Calculated properties

compound & system & functional & remark & ²⁹Si principal hyperfine coupling constant (smallest in magnitude) [MHz] & ²⁹Si hyperfine parameter A_2 (principal values ordered by magnitude) [MHz] & largest-magnitude principal value of the ²⁹Si hyperfine tensor [MHz] \\
\hline
4H-silicon carbide & titanium incorporated on the silicon sublattice adjacent to nitrogen in an interstitial position (Ti_Si–N_i), 4H polytype, charge 0, spin 1/2, on the quasi-cubic site of Si, about Cs symmetry, nucleus: Si with 4 C at 1.85 to 1.89 Å, 2.65 Å from the atom with the most spin, mean of 2 alike & HSE06 & the isotropic part lacks core polarization & -77.7 & -78.3 & -121 \\